Computed values

r2SCAN gives cubic W2Zr (space group #227) a vibrational free energy (50 K) of 29 meV/atom, a vibrational free energy (100 K) of 26 meV/atom, a vibrational free energy (200 K) of 8 meV/atom, a vibrational free energy (298 K) of -21 meV/atom, a vibrational free energy (600 K) of -154 meV/atom and a vibrational free energy (1000 K) of -390 meV/atom.
r2SCAN+rVV10 predicts that monoclinic Ge2SbSe3 (space group #11) has a vibrational free energy (50 K) of 22 meV/atom, a vibrational free energy (100 K) of 16 meV/atom, a vibrational free energy (200 K) of -10 meV/atom, a vibrational free energy (298 K) of -48 meV/atom, a vibrational free energy (600 K) of -208 meV/atom and a vibrational free energy (1000 K) of -479 meV/atom.
r2SCAN gives tetragonal O4Pd2Y (space group #88) a vibrational free energy (50 K) of 64 meV/atom, a vibrational free energy (100 K) of 63 meV/atom, a vibrational free energy (200 K) of 54 meV/atom, a vibrational free energy (298 K) of 37 meV/atom, a vibrational free energy (600 K) of -50 meV/atom and a vibrational free energy (1000 K) of -221 meV/atom.
r2SCAN gives Cr2As (space group P4/nmm) a vibrational free energy (50 K) of 31 meV/atom, a vibrational free energy (100 K) of 28 meV/atom, a vibrational free energy (200 K) of 10 meV/atom, a vibrational free energy (298 K) of -18 meV/atom, a vibrational free energy (600 K) of -148 meV/atom and a vibrational free energy (1000 K) of -381 meV/atom.